Calculated properties

hexagonal MnP2 (manganese phosphide) (P6/mmm) / RPA@PBEsol (remark: not the ground state; doubtful: it includes the strain energy of another functional's geometry) / ΔH_f 0.39 eV atom⁻¹
VWGe (P-62m) / PET-OMAD-S (machine-learned potential) / ΔH_f -0.06 eV atom⁻¹
Bi2Sn3Sb6 (R3m) / vdW-DF2 / ΔH_f 0.04 eV atom⁻¹
tetragonal GaZnZr2Sc4C2 (I4/mmm) / WC (remark: doubtful: it includes the strain energy of another functional's geometry) / ΔH_f -0.60 eV atom⁻¹
CuAg (P6/mmm) / r2SCAN+D3(BJ)-ATM / ΔH_f 0.27 eV atom⁻¹
tetragonal Sc-Ru-Cu compound Sc2RuCu2 (I4/mmm) / DFT-HSE06 / ΔH_f -0.52 eV atom⁻¹
Hf2CuIn (P4/mmm) / PET-OMat-S (machine-learned potential) / ΔH_f -0.13 eV atom⁻¹
trigonal LiCsTeBr6 (P312) / PET-OMAD-S (machine-learned potential) / ΔH_f -1.10 eV atom⁻¹
LiHfRhPb (F-43m) / MS2 / ΔH_f -0.53 eV atom⁻¹
rhombohedral Cd4MgTe5 (cadmium magnesium telluride) (R3m) / PET-MAD-S 1.6+D3(BJ) (machine-learned potential) / ΔH_f -0.65 eV atom⁻¹
monoclinic PbZr2GeS6Se2 (Cm) / rVV10 / ΔH_f -0.92 eV atom⁻¹
rhombohedral Pb5Se4Te (R-3m) / DFT-PBEsol / ΔH_f -0.50 eV atom⁻¹
In7P6Sb (R3m) / DFT-PBEsol / ΔH_f -0.16 eV atom⁻¹
rhombohedral TlSr2IO6 (R3) / r2SCAN+D3(BJ) / ΔH_f -1.75 eV atom⁻¹
trigonal Ta5ZrC3 (tantalum zirconium carbide) (P3m1) / DFT-PBEsol / ΔH_f -0.64 eV atom⁻¹
GaAl2As2Sb (I-4m2) / PET-OMat-S (machine-learned potential) / ΔH_f -0.29 eV atom⁻¹